Compound; Space group; System; lab value; Theory; Remark; Result
ScCuS₂; P3m1, no. 156; uniaxial strain ε = +1.6% along [0001]; -; DFT (PBEsol); -; "harmonic average of the effective mass of holes over crystal directions 0.407 m_e; strain energy 1.712 meV atom⁻¹; uniaxial stress (+ tensile, − compressive) 2.074 GPa"
2H-SnS2; P-3m1; +2% biaxial strain in the (0001) plane, other dimensions held; -; PBE+D3(BJ); -; "harmonic average of the effective mass of holes over crystal directions 0.449 m_e; strain energy 7.927 meV atom⁻¹; ⟨σ∥⟩ (tension positive) 2.887 GPa"
Al2PSb; P-4m2; +1.5% uniaxial strain along [001]; -; DFT (PBEsol); -; "harmonic average of the effective mass of holes over crystal directions 0.231 m_e; Voigt–Reuss–Hill shear modulus 35.94 GPa; Young's modulus (Voigt–Reuss–Hill average) 91.25 GPa; single-crystal elastic constant C11 123.3 GPa; single-crystal elastic constant C12 26.34 GPa"
perovskite potassium magnesium hydride; -; -; -; mBJ; -; harmonic average of the effective mass of holes over crystal directions 1.121 m_e
calcite-type gallium borate; -; -; -; DFT (PBE); doubtful; harmonic average of the effective mass of holes over crystal directions 1.359 m_e
half-Heusler titanium nickel tin; F4̄3m, no. 216; P = 5 GPa; -; DFT (PBE); -; harmonic average of the effective mass of holes over crystal directions 0.921 m_e
rhombohedral sodium azide; -; +3% [0001] uniaxial strain, lateral dimensions fixed; -; DFT (PBEsol); -; "harmonic average of the effective mass of holes over crystal directions 2.330 m_e; strain energy 3.524 meV atom⁻¹; uniaxial stress (+ tensile, − compressive) 2.716 GPa"
Sc₂AlN₃; I4/mmm, no. 139; +4.5% [001] uniaxial strain, lateral dimensions fixed; -; DFT (PBEsol); -; "harmonic average of the effective mass of holes over crystal directions 0.327 m_e; strain energy 21.73 meV atom⁻¹; uniaxial stress (+ tensile, − compressive) 13.88 GPa"
orthorhombic calcium bromide; -; -; -; TPSS; -; harmonic average of the effective mass of holes over crystal directions 2.128 m_e
beta-cristobalite silica; I4̄2d, no. 122; -; -; rSCAN; -; harmonic average of the effective mass of holes over crystal directions 3.372 m_e
zinc-blende GaP; F-43m; -; hole mass 0.6 m_e (weighted average); DFT (PBE); -; harmonic average of the effective mass of holes over crystal directions 0.214 m_e
ZnTe; F-43m; -1% biaxial strain in the (110) plane; unstrained ZnTe (F-43m): hole mass 0.68 m_e; PBEsol+D3(BJ); -; "harmonic average of the effective mass of holes over crystal directions 0.196 m_e; strain energy 1.772 meV atom⁻¹; ⟨σ∥⟩ (tension positive) -1.046 GPa"
B₃P₂N; Imm2, no. 44; -; -; GFN1-xTB (tight binding); -; "harmonic average of the effective mass of holes over crystal directions 0.318 m_e; Voigt–Reuss–Hill shear modulus 169.3 GPa; Young's modulus (Voigt–Reuss–Hill average) 399.4 GPa; Γ-point frequency of the computational cell's topmost phonon branch 914.0 cm^-1; ΔH_mix relative to BP (F4̄3m) and BN (F4̄3m) 272.1 meV atom⁻¹; Hill-averaged Poisson ratio 0.180"
B1 barium selenide; -; uniaxial strain ε = -0.5% along [110]; -; DFT (PBEsol); -; "harmonic average of the effective mass of holes over crystal directions 0.449 m_e; strain energy 0.155 meV atom⁻¹; uniaxial stress (+ tensile, − compressive) -0.237 GPa"
Mg₈Si₃Ge; Pm3̄m, no. 221; -; -; r2SCAN meta-GGA; -; "harmonic average of the effective mass of holes over crystal directions 0.240 m_e; ΔH_mix relative to Mg₂Si (Fm3̄m) and Mg₂Ge (Fm3̄m) -0.009 meV atom⁻¹"
rock-salt lithium fluoride; -; -; -; DFT (PBEsol); doubtful; harmonic average of the effective mass of holes over crystal directions 2.294 m_e
KNa₂CuO₂; I4mm, no. 107; -; -; GLLB-SC; doubtful; harmonic average of the effective mass of holes over crystal directions 3.126 m_e
3C-silicon carbide; F4̄3m, no. 216; uniaxial strain ε = +2.4% along [110]; unstrained SiC (3C, F-43m): hole mass 0.45 m_e; MS2; -; "harmonic average of the effective mass of holes over crystal directions 0.499 m_e; strain energy 8.459 meV atom⁻¹; uniaxial stress (+ tensile, − compressive) 10.89 GPa"
In₂AlN₃; P3̄m1, no. 164; uniaxial strain ε = +2.4% along [0001]; -; GLLB-SC; -; harmonic average of the effective mass of holes over crystal directions 0.737 m_e
ScAlN₂; R3m, no. 160; uniaxial strain ε = +0.5% along [11̄00]; -; DFT (PBEsol); doubtful; harmonic average of the effective mass of holes over crystal directions 2.175 m_e
zinc-blende ZnS; -; +2% [110] uniaxial strain, lateral dimensions fixed; unstrained ZnS (zincblende, F-43m): hole mass 0.59 m_e (300 K); PBE+D3; -; "harmonic average of the effective mass of holes over crystal directions 0.381 m_e; strain energy 3.025 meV atom⁻¹; uniaxial stress (+ tensile, − compressive) 2.466 GPa"
magnesium germanium nitride; R3̄m, no. 166; biaxially strained by +3% in the (0001) plane; -; DFT (PBEsol); -; "harmonic average of the effective mass of holes over crystal directions 0.527 m_e; Voigt–Reuss–Hill shear modulus 120.8 GPa; Young's modulus (Voigt–Reuss–Hill average) 287.8 GPa; single-crystal elastic constant C11 347.1 GPa; single-crystal elastic constant C12 84.46 GPa"
zinc-blende InP; F-43m; -2.25% uniaxial strain along [001], other dimensions held; unstrained InP (F-43m): hole mass 0.64 m_e (density-of-states); DFT (PBEsol); -; "harmonic average of the effective mass of holes over crystal directions 0.120 m_e; strain energy 3.905 meV atom⁻¹; uniaxial stress (+ tensile, − compressive) -2.177 GPa"
B₃P₂Sb; I4̄m2, no. 119; -; -; TASK; -; harmonic average of the effective mass of holes over crystal directions 0.214 m_e
AlBN₂; P4̄m2, no. 115; +1.5% shear deformation between [001] and [100]; -; r2SCAN meta-GGA; doubtful; harmonic average of the effective mass of holes over crystal directions 0.891 m_e
antifluorite Li2S; Fm-3m; +2.4% biaxial strain in the (111) plane, other dimensions held; -; AM05; -; "harmonic average of the effective mass of holes over crystal directions 0.750 m_e; strain energy 5.277 meV atom⁻¹; ⟨σ∥⟩ (tension positive) 2.163 GPa"
BaAgSF; P4/nmm, no. 129; -; -; DFT-LDA; -; harmonic average of the effective mass of holes over crystal directions 0.720 m_e
wurtzite aluminum nitride; -; -; -; DFT-LDA; -; harmonic average of the effective mass of holes over crystal directions 0.683 m_e
magnesium aluminate spinel; -; -; -; GLLB-SC; -; harmonic average of the effective mass of holes over crystal directions 2.882 m_e
LiPN2; I-42d; at 10 GPa; -; DFT (PBEsol); -; harmonic average of the effective mass of holes over crystal directions 1.223 m_e
InAlP2; P-4m2; -; -; DFT-LDA; -; harmonic average of the effective mass of holes over crystal directions 0.236 m_e
B1 strontium oxide; -; biaxially strained by +0.75% in the (001) plane; -; GLLB-SC; doubtful; harmonic average of the effective mass of holes over crystal directions 1.092 m_e